Simulation summary

RPBE ΔSCF on r²SCAN+rVV10 geometries predicts that a surface Ru atom (bonded to 6 Al and 4 Ru, and to Cl of the adsorbate; level with the adsorbate-free surface's top heavy atom; one of 2 alike) beside reacted InCl3 (split into ClIn (on Ru) and 2 × Cl (on Al and Ru)) on clean RuAl(110) slab (adsorbed at an areal density of 1.00/nm²) (remark: its lab check passed, but had no case like this; other products may be lower) has a Ru 3d5/2 core-level shift with respect to the substrate line of -0.01 eV.